DFT results

Q: What does r2SCAN+rVV10 give for K2YbMgAs2 in P-4m2?
A: The size of the Mg NMR quadrupolar coupling CQ is 4.69 MHz, the highest-frequency Mg NQR line is 1.41 MHz, the principal component of the electric field gradient at the arsenic site is -11.7 ×10²¹ V/m², the asymmetry parameter of the electric field gradient at As is 0.66, the size of the As NMR quadrupolar coupling CQ is 87.9 MHz and the highest-frequency As NQR line is 47.0 MHz.

Task: estimate the r²SCAN result for η-W6Fe6C.
Answer: modulus of rigidity 134 GPa, Young's modulus E 344 GPa, transverse contraction ratio 0.28, ρ 14.4 g cm⁻³, bulk modulus (K) 265 GPa and universal anisotropy 0.00

Q: What does r2SCAN+rVV10 give for monoclinic SiSeS in C2/m?
A: The size of the S NMR quadrupolar coupling CQ is 21.2 MHz and the highest-frequency S NQR line is 11.3 MHz.

Task: estimate the r2SCAN shifted to the HSE06 gap + SOC result for rhombohedral Rb2PbP2S6 in R-3m.
Answer: computed offset of the absorption onset above the band gap 0.11 eV, energy at which direct absorption first reaches 10 per micrometre 2.12 eV, direct-transition absorption coefficient α(589 nm) 9.4 per μm and maximum theoretical PV efficiency for a 0.5-micrometer-thick absorber (direct absorption only) 25.9 %

Task: estimate the r2SCAN+rVV10 result for BaLa5Te6 in C2/m.
Answer: distance between the nearest lanthanum and tellurium atoms 3.20 Å and distance between the nearest barium and tellurium atoms 3.34 Å

Q: What does r²SCAN give for rhombohedral intermetallic Sr3Rh7Sn2 in R-3m?
A: The interband part of Im ε(ω) at a photon energy of 0.5 eV is 76, the interband part of Im ε(ω) at a photon energy of 0.75 eV is 56, the interband part of Im ε(ω) at a photon energy of 1 eV is 48, the interband part of Im ε(ω) at a photon energy of 1.25 eV is 47, the interband part of Im ε(ω) at a photon energy of 1.5 eV is 32 and the interband part of Im ε(ω) at a photon energy of 2 eV is 19.

Task: estimate the r²SCAN result for hexagonal Sc4MgC2Te in P-6m2.
Answer: optical reflectivity R at 450 nm 36 %, optical reflectivity R at 550 nm 40 %, optical reflectivity R at 633 nm 37 % and optical reflectivity R at 650 nm 37 %

Q: What does r2SCAN+U+rVV10 give for triclinic C9H10CoO9 in P-1?
A: The hole mass along an axis tilted 2° from [1−10] is 8.1 m_0.

Q: What does r²SCAN give for monoclinic LaAcInN3 (lanthanum actinium indium nitride) in P21/m?
A: The electron eff. mass (9° off the (100) normal) is 0.76 m_0, the electron mass parallel to the b-axis is 0.78 m_0 and the effective mass mn* for electrons 9° away from the c axis is 1.9 m_0.

Q: What does r²SCAN give for triclinic YAgW2O8 (yttrium silver tungsten oxide) in P1?
A: The hole mass along an axis tilted 19° from [10−1] is 2.0 m_0, the hole band mass in a direction inclined at 19° to [100] is 4.8 m_0 and the hole effective mass mh* at 17° from the b* axis is 11 m_0.

Q: What does r²SCAN give for orthorhombic intermetallic La2Ru3Ga5 in Ibam?
A: The distance between the nearest ruthenium and gallium atoms is 2.54 Å and the distance between the nearest lanthanum and ruthenium atoms is 3.09 Å.

Task: estimate the r²SCAN result for tetragonal intermetallic Sr5Ga2Sn in I4/mcm.
Answer: mean Sr Bader volume 25.0 Å3, mean Ga Bader volume 44.4 Å3 and mean Sn Bader volume 73.2 Å3